Computed values

clean (0001) facet of Ru, bis(cyclopentadienyl)nickel adsorbed on a full inhibitor layer of (dimethylamino)trimethylsilane (bound by SiMe3(NMe2) → SiC5H14N* + ½ H2; 1.9 per nm²), supercell area of 1.57 nm²
functional: transition-state theory on rev-vdW-DF2//r2SCAN+rVV10
remark: not checked against measurements; with estimated vibrations
decadic logarithm of the molecular desorption rate constant in s⁻¹ at 150 °C: 12.8

non-crystalline Al2O3 with 7.2 surface OH groups per square nanometer, reaction [C6H6N]* + GaCl3 → Cl* + [C6H6N]GaCl2 at a full inhibitor layer of aniline (bound by aniline + OH* → C6H6N* + H2O; 4.5 per nm²), supercell area of 1.11 nm²
functional: rev-vdW-DF2//r2SCAN+rVV10
remark: not checked against measurements; one patch of a glass that a learned potential made; the slab has a lower form
overall energy change of reaction from isolated reactants to isolated products: 0.15 eV

non-crystalline HfO2 with 6.7 surface OH groups per square nanometer, reaction O-H* + Hf(NMe2)4 → O-Hf(NMe2)3* + HNMe2 (Hf(NMe2)4 = tetrakis(dimethylamido)hafnium) at a full inhibitor layer of CF3C2H4SH (bound by CF3C2H4SH + OH* → C3H4SF3* + H2O; 3.3 per nm²), 1.19 nm² surface unit cell, gas-phase pressure of 10 Pa
functional: transition-state theory on optB88-vdW//r2SCAN+rVV10
remark: not checked against measurements; an unconfirmed saddle; one patch of a glass that a learned potential made; with estimated vibrations
Arrhenius parameter Ea for the rate constant from the adsorbed state at 250 °C: 0.68 eV
log10 of the rate constant from the adsorbed state in s⁻¹ at 250 °C: 0.6
log10 kr (reverse reaction, kr in s⁻¹) at 250 °C: 10.8
log10 of the reaction probability per surface collision at 250 °C: -9.3

bare W(110), reaction C7H18NO2Si* → C3H8N* + C4H10O2Si* at a full inhibitor layer of (3-aminopropyl)triethoxysilane (bound by APTES → SiC7H18NO2* + C2H5O*; 1.3 per nm²), 1.48 nm² cell
functional: transition-state theory on rev-vdW-DF2//r2SCAN+rVV10
remark: r2SCAN+rVV10 missed its lab check on layers' densities and losses; the products may lie far above their lowest places; with estimated vibrations
log10 kr (reverse reaction, kr in s⁻¹) at 250 °C: 6.9

bare TiN(100), reaction RuCpEt(CO)2 → C9H9O2Ru* + H* (by C-H scission, with the H going to the surface's N; RuCpEt(CO)2 = dicarbonyl(cyclopentadienyl)(ethyl)ruthenium), 1.16 nm² cell, gas at 10 Pa
functional: transition-state theory on optB88-vdW//r2SCAN+rVV10
remark: r2SCAN+rVV10 missed its lab check on sticking probabilities; the product can fall back, so it assumes a further step that takes 1 s; with estimated vibrations
lg(r_net / s⁻¹) per site, competing pathways excluded, T = 150 °C: -15.1
lg(r_net / s⁻¹) per site, competing pathways excluded, T = 250 °C: -13.3
lg(r_net / s⁻¹) per site, competing pathways excluded, T = 350 °C: -13.8
lg(r_net / s⁻¹) per site, competing pathways excluded, T = 450 °C: -14.1

clean (111) facet of Cu, HfCl4 adsorbed on a full inhibitor layer of isopropanol (bound by iPrOH → C3H7O* + ½ H2; 3.4 per nm²), 1.48 nm² surface unit cell, gas-phase pressure of 10 Pa
functional: transition-state theory on optB88-vdW//r2SCAN+rVV10
remark: not checked against measurements; the adsorbed precursor has a lower state, perhaps behind a barrier; with estimated vibrations
log10(equilibrium coverage) of the molecularly adsorbed species at 250 °C, as a fraction of sites and with reactions neglected: -7.8

amorphous MoO3 with an OH density of 4.1 nm⁻², as a model of native Mo oxide, tricarbonyl(trimethylenemethane)ruthenium adsorbed on a full inhibitor layer of butanethiol (bound by BuSH + OH* → C4H9S* + H2O; 4.1 per nm²), 1.46 nm² surface unit cell, gas-phase pressure of 10 Pa
functional: transition-state theory on rev-vdW-DF2//r2SCAN+rVV10
remark: not checked against measurements; one patch of a glass that a learned potential made; with estimated vibrations
log10(equilibrium coverage) of the molecularly adsorbed species at 250 °C, as a fraction of sites and with reactions neglected: -8.2

bare WC(0001) with an outermost W layer, reaction Hf(NMe2)4 → Hf(NMe2)3* + NMe2* (Hf(NMe2)4 = tetrakis(dimethylamido)hafnium) at a full inhibitor layer of aniline (bound by aniline → C6H6N* + ½ H2; 3.4 per nm²), 0.88 nm² surface unit cell, gas-phase pressure of 10 Pa
functional: transition-state theory on r2SCAN+rVV10
remark: not checked against measurements; crowded by its periodic images; from a constrained structure, not a true saddle; the layer has a lower form; with estimated vibrations
base-10 logarithm of the Arrhenius A factor for reaction from the adsorbed precursor state in s⁻¹ at 250 °C: 8.3
log10 of the rate constant from the adsorbed state in s⁻¹ at 250 °C: -54.8

clean c-TaN(100), distorted, reaction Mo(PhEt)2 → C16H19Mo* + H* (by C-H scission, on the surface's metal atoms; Mo(PhEt)2 = bis(ethylbenzene)molybdenum), 1.54 nm² surface unit cell, gas-phase pressure of 10 Pa
functional: transition-state theory on optB88-vdW//r2SCAN+rVV10
remark: r2SCAN+rVV10 missed its lab check on sticking probabilities; a higher saddle may lie on the way; a structure isn't fully relaxed; its electronic state is in doubt; the ideal slab's distortion is peculiar to this cell
log10 kr (reverse reaction, kr in s⁻¹) at 250 °C: -2.0
log10 of the reaction probability per surface collision at 250 °C: 0.0

non-crystalline SiO2 with 4.1 surface OH groups per square nanometer, reaction O-[C3H9Si]* + Co(iPr-amd)2 → O-Co(iPr-amd)* + [C3H9Si]iPr-amd (Co(iPr-amd)2 = bis(N,N'-diisopropylacetamidinato)cobalt) at a full inhibitor layer of (dimethylamino)trimethylsilane (bound by SiMe3(NMe2) + H* → SiC3H9* + C2H7N; 2.8 per nm²), less one molecule per cell,, 1.45 nm² surface unit cell, gas-phase pressure of 10 Pa
functional: transition-state theory on optB88-vdW//r2SCAN+rVV10
remark: not checked against measurements; a higher saddle may lie on the way; an unconfirmed saddle; one patch of a glass that a learned potential made; the slab has a lower form; with estimated vibrations
log10 of the rate constant from the adsorbed state in s⁻¹ at 250 °C: -21.8

model ruthenium native oxide, disordered RuO2 on Ru(0001), OH density 3.8 per nm², reaction O-H* + Ru(tmm)(CO)3 → O-Ru(CO)3(tmm·H)* (Ru(tmm)(CO)3 = tricarbonyl(trimethylenemethane)ruthenium) at a full inhibitor layer of acetylacetone (enol) (bound by Hacac + OH* → C5H7O2* + H2O; 2.5 per nm²), 1.57 nm² surface unit cell, gas-phase pressure of 10 Pa
functional: transition-state theory on optB88-vdW//r2SCAN+rVV10
remark: not checked against measurements; its electronic state is in doubt; one patch of a glass that a learned potential made; with estimated vibrations
log10 of the rate constant from the adsorbed state in s⁻¹ at 250 °C: -6.6

clean (0001) facet of Co, tetraisopropoxohafnium adsorbed, supercell area of 1.47 nm²
functional: transition-state theory on r2SCAN+rVV10
Ea(molecular desorption, 250 °C) in the Arrhenius rate law: 2.59 eV
log10 of the attempt frequency for molecular desorption in s⁻¹ at 250 °C: 21.7
decadic logarithm of the molecular desorption rate constant in s⁻¹ at 150 °C: -9.1
decadic logarithm of the molecular desorption rate constant in s⁻¹ at 250 °C: -3.2
decadic logarithm of the molecular desorption rate constant in s⁻¹ at 350 °C: 0.8
decadic logarithm of the molecular desorption rate constant in s⁻¹ at 450 °C: 3.6

NH2/OH/NH-terminated amorphous Si2N2O (1.7, 3.4 and 3.4 groups/nm², respectively), reaction O-H* + Ru(PhEt)(Et-chd) → O-Ru(PhEt)(Et-chd·H)* (Ru(PhEt)(Et-chd) = (1-ethyl-1,4-cyclohexadiene)(ethylbenzene)ruthenium), supercell area of 1.18 nm²
functional: r2SCAN+rVV10
remark: one patch of a glass that a learned potential made; the slab has a lower form
Bader partial charge on the reacting O atom in the transition-state structure: -1.57 e
Bader partial charge on the reacting H atom in the transition-state structure: 0.18 e
Bader partial charge on the reacting Ru atom in the transition-state structure: 0.81 e
Bader partial charge on the reacting C atom in the transition-state structure: -0.12 e

wurtzite CoO(0001) with 5.7 bridging OH per nm² (a model of native cobalt oxide), reaction C4H9S* + H2 → BuSH + H* at a full inhibitor layer of butanethiol (bound by BuSH + OH* → C4H9S* + H2O; 5.7 per nm²), 1.40 nm² surface unit cell, gas-phase pressure of 10 Pa
functional: transition-state theory on optB88-vdW//r2SCAN+rVV10
remark: r2SCAN+rVV10 missed its lab check on layers' densities and losses; a higher saddle may lie on the way; an unconfirmed saddle; the reference surface relaxed to a lower form; the surface rearranged as it relaxed; this method nearly closes the oxide's gap
log10 of the reaction probability per surface collision at 250 °C: -14.1

clean (100)-oriented TiC surface, reaction Ru(tmm)(CO)3 → Ru(tmm)(CO)2* + CO* (Ru(tmm)(CO)3 = tricarbonyl(trimethylenemethane)ruthenium) at a full inhibitor layer of butanethiol (bound by BuSH → C4H9S* + H*; 2.5 per nm²), 1.21 nm² surface unit cell, gas-phase pressure of 10 Pa
functional: transition-state theory on optB88-vdW//r2SCAN+rVV10
remark: not checked against measurements; an unconfirmed saddle; the product can fall back, so it assumes a further step that takes 1 s; with estimated vibrations
lg(r_net / s⁻¹) per site, competing pathways excluded, T = 150 °C: -8.6
lg(r_net / s⁻¹) per site, competing pathways excluded, T = 250 °C: -9.9
lg(r_net / s⁻¹) per site, competing pathways excluded, T = 350 °C: -10.7

β-Si3N4(0001) with 6.0 OH and 6.0 NH per nm², carrying the product of O-H* + Ru(EtCp)(dmpd) → O-Ru(EtCp)* + Hdmpd, reaction Ru(EtCp)* + H2 → RuH* + EtCpH, supercell area of 1.50 nm²
functional: HSE06-D3(BJ)//r2SCAN+rVV10
remark: not checked against measurements; a lower path may exist; includes a rearrangement of the surface; the reference surface relaxed to a lower form; the slab has a lower form
activation energy from the adsorbed state: 1.57 eV

Si0.5Ge0.5(100)-(2×1), with one H on each dimer atom, reaction Si-H* + Hf(NMe2)4 → Si-NMe2* + HfH(NMe2)3 (Hf(NMe2)4 = tetrakis(dimethylamido)hafnium), 1.22 nm² cell, gas at 10 Pa
functional: transition-state theory on r2SCAN+rVV10
remark: this method missed its lab check on sticking probabilities; an approximate top, which may be no true saddle; one random arrangement of the alloy; with estimated vibrations
lg(r_net / s⁻¹) per site, competing pathways excluded, T = 150 °C: -5.3
lg(r_net / s⁻¹) per site, competing pathways excluded, T = 250 °C: -5.0
lg(r_net / s⁻¹) per site, competing pathways excluded, T = 350 °C: -4.8
lg(r_net / s⁻¹) per site, competing pathways excluded, T = 450 °C: -4.6

clean (110) facet of Mo, tris(tert-butoxy)(hydroxy)silane adsorbed on a full inhibitor layer of aniline (bound by aniline → C6H6N* + ½ H2; 2.6 per nm²), 1.54 nm² surface unit cell, gas-phase pressure of 10 Pa
functional: transition-state theory on r2SCAN+rVV10
remark: not checked against measurements; with estimated vibrations
log10(equilibrium coverage) of the molecularly adsorbed species at 250 °C, as a fraction of sites and with reactions neglected: -6.9

bare C54-TiSi2(001), reaction C4H9S* + H2O → BuSH + OH* at a full inhibitor layer of butanethiol (bound by BuSH → C4H9S* + H*; 5.1 per nm²), 1.57 nm² cell, gas at 10 Pa
functional: transition-state theory on optB88-vdW//r2SCAN+rVV10
remark: r2SCAN+rVV10 missed its lab check on layers' densities and losses; a higher saddle may lie on the way; the loss may only thin the layer; the slab has a lower form
lg(r_net / s⁻¹) per site, competing pathways excluded, T = 150 °C: -2.2
lg(r_net / s⁻¹) per site, competing pathways excluded, T = 250 °C: -1.1
lg(r_net / s⁻¹) per site, competing pathways excluded, T = 350 °C: -0.7
lg(r_net / s⁻¹) per site, competing pathways excluded, T = 450 °C: -0.5